| Formula | Case | Functional | Remark | Molecular adsorption energy (negative if bound) [eV] |
|---|---|---|---|---|
| methylated amorphous SiO2 as a model for SiOCH, with 2.8 Si–CH3 nm⁻² and 1.4 OH nm⁻² | benzenethiol adsorbed, 1.45 nm² cell | rev-vdW-DF2//r²SCAN+rVV10 | not checked against measurements; one patch of a glass that a learned potential made; the slab may have a lower form | -0.78 |
| amorphous Si3N4, surface groups: 4.3 NH2/nm² + 4.3 NH/nm² | HfCl4 adsorbed on a full inhibitor layer of butylamine (bound by BuNH2 → C4H11N*; 1.7 per nm²), 1.16 nm² cell | rev-vdW-DF2//r²SCAN+rVV10 | not checked against measurements; one patch of a glass that a learned potential made; the slab has a lower form | -2.09 |
| bare Ru(0001) slab | tricarbonyl(trimethylenemethane)ruthenium adsorbed on a full inhibitor layer of methanesulfonic acid (bound by MeSO3H → CH3SO3* + ½ H2; 5.7 per nm²), less one molecule per cell,, 1.57 nm² cell | r²SCAN+rVV10 | not checked against measurements | -0.66 |
| bare W(110) slab | tetrakis(dimethylamido)zirconium adsorbed on a full inhibitor layer of acetylacetone (enol) (bound by Hacac → C5H7O2* + ½ H2; 2.7 per nm²), 1.48 nm² cell | rev-vdW-DF2//r²SCAN+rVV10 | not checked against measurements | -0.65 |